Simulation summary

* a-InGaZnO (In:Ga:Zn = 2:1:1), Ga atom (bonded to 4 O; 3.97 Å from the defect) at an O vacancy holding two H (charge +2; as one H on metal and a hydroxyl; the missing O was bonded to 1 In, 1 Ga and 1 Zn; nearest metals Ga at 1.8 Å, Zn at 2.1 Å, In at 2.1 Å, Ga at 3.0 Å and Zn at 3.6 Å): HSE06 on r2SCAN geometries (remark: such values missed their lab check; a learned potential made the glass; includes a lasting rearrangement of the glass; the sign means little, as η is near 1) ⁷¹Ga quadrupole coupling constant (C_Q) 19.4 MHz
* vapor-phase conversion of IrCl3 into IrH(SiH3)Cl3 via SiH4 oxidative addition: ωB97X-D3(BJ) atomic charge of Ir in the first reactant from Hirshfeld population analysis 0.28 e, length of the silicon–hydrogen bond that reacts in the second reactant 1.48 angstrom, Mayer bond order (MBO) of the reactive Si–H bond in the second reactant 0.96, Hirshfeld charge of the silicon atom in the second reactant 0.29 e
* the gas-phase reaction Mn(nacnac)2 → Mn(nacnac) + nacnac, nacnac: N,N'-dimethyl-2,4-pentanediiminato: a collision-limit estimate on r2SCAN-D4//PBE0-D3(BJ) (remark: not checked against measurements) log10(k∞,max/s⁻¹) at 200 °C -22.1, log10(k∞,max/s⁻¹) at 300 °C -14.6, log10(k∞,max/s⁻¹) at 400 °C -9.4
* a-InGaZnO (In:Ga:Zn = 1:2:1), O atom (neighbours Ga at 1.91 Å (which has 4 O), Ga at 1.95 Å (4 O), In at 2.23 Å (5 O), In at 2.30 Å (4 O); 2.88 Å from the defect) at an O vacancy (charge +1; the missing O was bonded to 3 In and 1 Ga; nearest metals In at 2.4 Å, In at 2.4 Å, In at 2.6 Å, Ga at 2.9 Å and Zn at 3.1 Å): LAK on r2SCAN geometries (remark: not checked against measurements; a learned potential made the glass; it may ionize in a larger cell; this form is never the stable one in HSE06) isotropic component of the ¹⁷O hyperfine tensor -134 MHz, principal ¹⁷O hyperfine coupling constant of smallest magnitude -121 MHz, intermediate-magnitude principal component of the oxygen-17 hyperfine interaction -122 MHz, ¹⁷O hyperfine coupling Azz (largest-magnitude principal value) -158 MHz
* [Ni(C3H4N2)2(H2O)4]²⁺(aq), octahedral, triplet, ligand bound by 2 ring N, protonated at ring N ×2; ligand, in any protonation state: imidazole: ωB97M-V/SMD//B3LYP-D4 with 12 explicit outer waters total intrinsic atomic orbital (IAO) charge on the outer waters 0.51 e
* an extra Al atom in amorphous La2Si2O7, charge +1, mean over cells: r2SCAN+rVV10 on r2SCAN geometries (remark: not checked against measurements; a learned potential made the glass; a saddle is unconfirmed; a lower path may be missing) activation barrier for moving 10 Å from the ground-state site 3.56 eV
* bare ruthenium(0001), reaction [C6H17N2Si]* + HfCp2Cl2 → Cl* + [C6H17N2Si]Hf(C5H5)2Cl* (HfCp2Cl2 = dichlorobis(cyclopentadienyl)hafnium) at a full inhibitor layer of bis(dimethylamino)dimethylsilane (bound by SiMe2(NMe2)2 → SiC6H17N2* + ½ H2; 1.9 per nm²), cell footprint 1.57 nm², gas pressure set to 10 Pa: transition-state theory on optB88-vdW//r2SCAN+rVV10 (remark: not checked against measurements; from a constrained structure, not a true saddle; the true top may be higher; with estimated vibrations) log10 of the rate constant from the adsorbed state in s⁻¹ at 250 °C -4.9
* decomposition of surface-bound HCHO to surface-bound CH2 and oxygen adatom on Co(0001): rev-vdW-DF2 (remark: this method missed its lab check) activation barrier relative to the adsorbed reactant 0.66 eV, ETS − E(gas-phase reactant) -0.45 eV
* a-InGaZnO (In:Ga:Zn = 1:1:2), O atom (neighbours Zn at 1.95 Å (which has 4 O), In at 2.18 Å (6 O), In at 2.20 Å (4 O), In at 2.23 Å (5 O); 2.85 Å from the defect) at an O vacancy holding two H (charge 0; as two H on metals; the missing O was bonded to 2 In and 2 Zn; nearest metals Zn at 1.8 Å, In at 2.2 Å, In at 2.4 Å, Zn at 3.0 Å and Ga at 3.4 Å): LAK on r2SCAN geometries (remark: such values missed their lab check; a learned potential made the glass) ¹⁷O quadrupolar coupling constant C_Q 1.68 MHz, electric field gradient asymmetry parameter 0.36
* amorphous In-Zn oxide (In:Zn = 1:1), O atom (bonded to 1 In and 2 Zn; 2.22 Å from the defect) at an O vacancy (charge +2; the missing O was bonded to 3 In and 2 Zn; nearest metals In at 2.0 Å, In at 2.4 Å, Zn at 2.5 Å, Zn at 2.7 Å and In at 2.7 Å): DFT (r2SCAN) (remark: not checked against measurements; a learned potential made the glass; without the cell's charged background, about 0.2 eV higher per unit of positive charge; with the core hole its sign may differ) initial-state chemical shift of the O 1s binding energy from its mean in the defect-free film -0.09 eV, ΔEB(O 1s, initial state) with respect to the same site in the defect-free cell 0.25 eV
* regular Al-O bond near the interface of Al2O3 on GaN(0001), 1.6 Å into the amorphous Al2O3 from interface 1, the Ga face, (0001), of GaN against Al2O3, total charge 0, reaction: among the atoms of Al-O + H2, a step that breaks Ga-O, O-Al and H-H and forms Ga-H and O-H: DFT (r2SCAN) (remark: one path at one site in one model; not checked against measurements) ΔE_rxn 0.49 eV
* Ir(111), with a quarter layer of O in fcc hollows (2×2), C atom (bonded to H, 2 C and Hf; one of 5 alike) of intact adsorbed HfCp(NMe2)3, coverage 0.98 per nm²: RPBE ΔSCF on r2SCAN+rVV10 geometries (remark: not checked against measurements) core-level C 1s binding-energy shift (relative to C bonded to H, 2 C and Hf in gaseous HfCp(NMe2)3, after adding the adsorbate-free surface's work function) 0.16 eV
* gaseous CF3CF2CH3, name: 1,1,1,2,2-pentafluoropropane: ωB97M-V without VV10//ωB97X-D3(BJ) dipole moment 2.33 D, static electronic polarizability (αxx + αyy + αzz)/3 6.43 Å³
* V_O near the a-Al2O3/a-In3GaZn2O8 interface, 1.3 Å into the amorphous In3GaZn2O8 from interface 1, total charge 0, reaction: the O vacancy + H2 → 2 H on its cations: RPBE (remark: one path at one site in one model; not checked against measurements) initial-state energy on the reaction path, measured from the bare neutral site and isolated H2 0.69 eV, energy of the transition state with respect to the neutral site plus free H2 1.36 eV, final-state energy relative to the isolated neutral site and gas-phase H2 0.32 eV
* freestanding Hf0.5Zr0.5O2 membrane with (111) faces and 5 cation layers, derived from the polar oIII polymorph (Pca2_1), P along c, Hf and Zr ordered on alternate planes, 1×2 in-plane supercell, transfer of 1 O²⁻ per 91 Å² from the negative side to the positive side: r2SCAN+rVV10 (remark: not checked against measurements) ⟨M–O⟩ bond length of 2-coordinated O at the positive polar (P⁺) termination 2.01 angstrom, average q_Bader of O bound to 2 cations (P+ face) -1.27 e, ⟨M–O⟩ bond length of 3-coordinated O at the positive polar (P⁺) termination 2.15 angstrom, average q_Bader of O bound to 3 cations (P+ face) -1.33 e, ⟨M–O⟩ bond length of 4-coordinated O at the positive polar (P⁺) termination 2.21 angstrom, average q_Bader of O bound to 4 cations (P+ face) -1.34 e
* free-standing ZrO2 slab (parent phase: monoclinic P21/c, orientation: (-101), cation layers: 8), clean surface, 2×1 supercell: one-shot HSE06 on r2SCAN+rVV10 orbitals and geometries (remark: not checked against measurements) E_surf (mean of both faces) 1.4 J/m², E_rel (reference: bulk monoclinic P21/c) 377.3 meV per cation